DFT results

| crystal | symmetry | case | theory | result |
|---|---|---|---|---|
| lithium thiophosphate | P-43m | - | HSE06 | calculated E_gap 4.2 eV |
| Zr2Br3Cl | Pm | - | DD-r2SCANH with spin-orbit coupling | difference between the lowest direct and fundamental band gaps (E_dir − Eg) in DD-r2SCANH 0.42 eV |
| manganese fluorosilicate | P63/m | - | r2SCAN+U | ΔEf -3.3 eV atom⁻¹ |
| Zr3Os3AlSi2 | P-62m | - | r2SCAN | average volume per atom 16 Å³/atom |
| Np2In5Ga | Pbam | - | r2SCAN | maximum on-site magnetic moment 3.79 μB; magnetisation μ0M 0.00 T; magnitude of the spin polarization at the Fermi level 0.0 %; magnetic energy difference ΔE = E_other − EFM (lowest-energy other order) -147 meV per magnetic atom |
| NaBaP | P-62m | gap: HSE06, wavelength: 589, thickness: 500 | r2SCAN+rVV10 | calculated Kane energy parameter of the lowest vertical band-to-band transition 0.83 eV |
| Na2IrSi3 | P63/mmc | - | r2SCAN | net magnetization 0.0 μB/atom |
| LaThN2Cl | P3m1 | - | r2SCANh | average volume per atom 21 Å³/atom |
| ZnBe3O4 | Pmn21 | - | G₀W₀@r2SCAN | minimum direct gap from r²SCAN-based G₀W₀ 7.60 eV; difference between the direct and fundamental band gaps (G0W0 from r2SCAN) 0.00 eV |
| Tl2ZnBr4 | Ibam | - | r2SCAN+rVV10 | net magnetization 0.0 μB/atom |
| CsLuSe2 | P63/mmc | - | r2SCAN | G 25 GPa; elastic modulus 61 GPa |
| LiFe2O3 | P21 | - | r2SCAN | density 4.20 g/cm^3; formation energy with respect to competing phases 62 meV per atom; energy of cohesion 4.94 eV atom⁻¹ |
| Ba2La2Co4O11 | Cmmm | - | r2SCAN | average volume per atom 13 Å³/atom |
| FeVSb2O8 | Pmm2 | - | r2SCAN+U | average volume per atom 11 Å³/atom |
| CoGeSe3 | P42/mcm | - | r2SCAN | calculated direct gap Eg^dir 0.84 eV |
| Sr3CeS7 | Imm2 | - | r2SCAN+rVV10 | net magnetization 0.0 μB/atom |